First-principles data

Task: estimate the transition-state theory on r²SCAN+rVV10 result for (dimethylamino)trimethylsilane adsorbed on hydroxylated m-HfO2(-111) (2.3 terminal OH/nm², 2.3 bridging OH/nm²) (slab cell with a surface area of 1.31 nm²) (remark: not checked against measurements).
Answer: Arrhenius activation energy of molecular desorption (250 °C) 1.11 eV, log10 of the prefactor of molecular desorption in s⁻¹ (250 °C) 19.9, log10 of the rate constant of molecular desorption in s⁻¹ (150 °C) 6.7, log10 of the rate constant of molecular desorption in s⁻¹ (250 °C) 9.2, log10 of the rate constant of molecular desorption in s⁻¹ (350 °C) 10.9 and log10 of the rate constant of molecular desorption in s⁻¹ (450 °C) 12.1

Task: estimate the r2SCAN result for an In atom (neighbours O at 2.13, 2.19, 2.20 and 2.23 Å; H at 1.76 Å; nearest metal In at 3.26 Å; 1.76 Å from the defect) at an O vacancy holding one H (charge -1; as H on metal; the missing O was bonded to 3 In; nearest metals In at 2.1 Å, In at 2.4 Å, In at 2.5 Å, In at 3.2 Å and In at 3.6 Å) in amorphous In2O3 (remark: not checked against measurements; a learned potential made the glass; it may ionize in a larger cell; metals trap two of the electrons, and in HSE06 such forms are almost never as stable as charge +1; includes a lasting rearrangement of the glass; without the cell's charged background, about 0.2 eV higher per unit of positive charge; with the core hole its sign may differ).
Answer: initial-state In 1s binding-energy shift (relative to its element's mean in the defect-free film) 0.41 eV and initial-state In 1s binding-energy shift (relative to the same atom without the defect) 0.02 eV

Task: estimate the CCSD(T) with measured sublimation enthalpies result for the reaction Ru(PhEt)(chd)(g) + 4 N2H4(g) → Ru(s) + C6H6(g) + 8 HCN(g) + 10 H2(g) (PhEt: ethylbenzene, chd: 1,3-cyclohexadiene).
Answer: reaction enthalpy at 298 K 5.77 eV

Q: What does HSE06 on r²SCAN geometries give for an O atom (bonded to 2 In and 1 Zn; 3.70 Å from the defect) at interstitial H (charge +1; as a hydroxyl; nearest metals Ga at 2.5 Å, Zn at 2.5 Å, Ga at 2.7 Å, Ga at 3.4 Å and In at 3.4 Å) in a-InGaZnO4 (cooling rate 270 K/ps) (remark: such values missed their lab check; a learned potential made the glass)?
A: The quadrupole coupling C_Q of ¹⁷O is 4.65 MHz.

Task: estimate the r²SCAN+rVV10 result for a gain peak (mostly the antisymmetric C-H stretch of CH3 bonded to N; the lower in wavenumber of 2 such) in the infrared difference spectrum (after less before, reacting groups only, field normal to the surface, 20 cm-1 line width) of the step Si-H* + Hf(NMe2)4 → Si-Hf(NMe2)3* + HNMe2 on Si0.5Ge0.5(100)-(2×1), with one H on each dimer atom (1.2 nm² cell) (remark: one random arrangement of the alloy; the product may have lower forms).
Answer: harmonic wavenumber 2985 cm-1

Task: estimate the rev-vdW-DF2 result for CHCHCC adsorbed on Al/Ir-terminated IrAl(110).
Answer: net Bader charge on the adsorbate -1.20 e, work function change on adsorption (one adsorbate per 1.02 nm²) -0.46 eV and highest harmonic wavenumber of the adsorbate 3037 cm-1

Task: estimate the r²SCAN+rVV10//rev-vdW-DF2 result for the conversion of adsorbed Mo(OH)F4 and adsorbed hydrogen into adsorbed MoF4 and adsorbed H2O on Mo(110) (remark: the same calculation in rev-vdW-DF2 missed its lab check; a lower path, on which other bonds change too, may exist).
Answer: activation barrier from the separately adsorbed reactants 1.93 eV

Q: What does r²SCAN+rVV10 give for Si(nPr)(OMe)3 adsorbed on α-cristobalite SiO2(101) with 2.4 OSiMe3 and 2.4 OH per nm² (coverage 0.61 × 10¹⁴ cm⁻², molecular state) (remark: not checked against measurements; distant slab atoms move, so it may depend on the cell's size; one of several forms of this termination)?
A: The adsorption energy (negative if bound) is -0.79 eV.

Q: What does r2SCAN give for an O atom (bonded to 3 Ga; 3.21 Å from the defect) at interstitial H (charge -1; as a hydroxyl; nearest metals Ga at 2.5 Å, In at 2.6 Å, Ga at 2.6 Å, In at 2.8 Å and Ga at 2.9 Å) in amorphous oxide of In and Ga in the atomic ratio 1:2 (remark: such values missed their lab check; a learned potential made the glass; metals trap two of the electrons, and in HSE06 such forms are almost never as stable as charge +1; includes a lasting rearrangement of the glass)?
A: The quadrupole coupling C_Q of ¹⁷O is 3.53 MHz and the field-gradient asymmetry η is 0.34.

Q: What does PBEsol on HSE06 geometries give for interstitial Si in beta-Si3N4 [P63/m] (charge -1, spin 1/2, about Cs symmetry, nucleus: Si with 4 N at 1.72 to 1.80 Å, 2.84 Å from the atom with the most spin, mean of 2 alike)?
A: The net spin on the atom (in its Voronoi cell) is 0.020 electrons.

Task: estimate the harmonic transition-state theory on optB88-vdW//rev-vdW-DF2 result for the reaction CH2CHCHCHO* + O* → CH2CHCHCO* + OH* on Rh(211) (remark: the same calculation in rev-vdW-DF2 missed its lab check on barriers).
Answer: log10 of the forward rate constant in s⁻¹ (200 °C, per site at unit coverages) -2.4, log10 of the forward rate constant in s⁻¹ (300 °C, per site at unit coverages) 0.2, log10 of the forward rate constant in s⁻¹ (400 °C, per site at unit coverages) 2.1 and log10 of the backward rate constant in s⁻¹ (300 °C, per site at unit coverages) 0.9

Task: estimate the PBEsol on HSE06 geometries result for the Re interstitial in Si (charge -1, spin 1, about Td symmetry, nucleus: Si with 4 Si at 2.35 to 2.36 Å, 5.94 Å from the atom with the most spin, mean of 12 alike) (remark: sensitive to the k-mesh).
Answer: net spin on the atom (in its Voronoi cell) 0.014 electrons

Q: What does r²SCAN-D4//ωB97X-D3(BJ) give for the gas-phase dissociative electron attachment e⁻ + SiCpCl2 → SiCpCl + Cl⁻ (remark: not checked against measurements)?
A: The thermochemical threshold energy at 0 K is -0.81 eV.

Q: What does ωB97M(2) with measured sublimation enthalpies give for the reaction 1/2 [IrCl3]2(g) + 1/2 SiH4(g) → Ir(s) + 1/2 SiHCl3(g) + 3/2 HCl(g) (remark: the same calculation in ωB97M-V missed its lab check)?
A: The reaction enthalpy at 298 K is -3.12 eV.

Task: estimate the r²SCAN-D4/SMD//B3LYP-D4 result for In–N bond cleavage in In(OH)2(H2O)-NHIn(OH)2(H2O) (a cluster model of InN) by HF together with H3O⁺ in aqueous solution (microsolvated by 3 additional H2O, c(preassociated etchant) = 1 mol/L, entering ligand first adds to the metal center) (remark: this method missed its lab check; includes the metal's uptake of water; the metal may hold too few waters; forms with a further bridge, which can be much lower, were left out).
Answer: Gibbs energy of the reactant complex relative to the separated reactants (25 °C) -115.4 kJ/mol, Gibbs energy of the first transition state relative to the separated reactants (In-F forms, 25 °C) -93.9 kJ/mol, Gibbs energy of the intermediate relative to the separated reactants (with the bond whole and a new group other than water on the metal, 25 °C) -129.1 kJ/mol, Gibbs energy of the second transition state relative to the separated reactants (In-N breaks and H transfer, 25 °C) -62.9 kJ/mol and Gibbs energy of the product complex relative to the separated reactants (25 °C) -116.0 kJ/mol

Task: estimate the HSE06 (relaxed in HSE06) + transition-state theory with r²SCAN prefactors result for O vacancy in amorphous In–Zn–O with a cation ratio In:Zn of 1:2 (mean of the samples) (remark: a learned potential made the glass; not checked against measurements).
Answer: log10 of the defect's diffusivity in cm²/s (charge +2, at 100 °C) -17.4, log10 of the defect's diffusivity in cm²/s (charge +2, at 200 °C) -14.0, log10 of the defect's diffusivity in cm²/s (charge +2, at 300 °C) -11.9 and log10 of the defect's diffusivity in cm²/s (charge +2, at 400 °C) -10.3

Task: estimate the LC-ωPBE-D3(BJ)/SMD//B3LYP-D4 result for the aqueous reaction H3PO4 + SiH(OSiH3)3 → Si(OSiH3)3(OP(O)(OH)2) + H2 (undissociated molecules at 1 mol/L in pure water, no explicit solvent) (remark: checked against only a few measurements).
Answer: Gibbs energy of reaction at 25 °C -79.1 kJ/mol

Task: estimate the r²SCAN+rVV10 on rescaled rev-vdW-DF2 geometries result for one Rh atom filling a single Co vacancy 3.8 Å beneath the Si-terminated (111) facet of CoSi2 (remark: the same calculation in rev-vdW-DF2 missed its lab check on pure metals; the thin clean slab is slightly more stable with its upper planes slid).
Answer: substitution energy (Rh taken from solid Rh, Co returned to ferromagnetic solid Co) -0.16 eV

Task: estimate the PBE0-D3(BJ)/SMD//B3LYP-D4 with no outer waters result for the aqueous conversion of [Ti(C4H6NO4)(OH)3(H2O)] (distorted octahedral, singlet, ligand bound by 1 amine N and 1 carboxyl O, protonated at carboxyl O) to [Ti(C4H5NO4)(OH)2(H2O)] (octahedral, singlet, ligand bound by 1 amine N and 2 carboxyl O) (balanced by liquid water; ligand, in any protonation state: L-aspartate) (remark: not checked against measurements).
Answer: standard Gibbs energy change at 25 °C -20.0 kJ/mol

Task: estimate the r²SCAN+rVV10 result for a Si dangling bond (backed by three Si, a centre of the Pb family) near the interface of Si(001)/Si4O5N2 system (0.9 Å into the Si from interface 1, total charge 0, reaction: Si-H + H′2 → Si-H′ + HH′) (remark: one path at one site in one model; the same calculation in HSE06 missed its lab check).
Answer: forward barrier 2.03 eV, reverse barrier 1.93 eV and reaction energy (final less initial state) 0.10 eV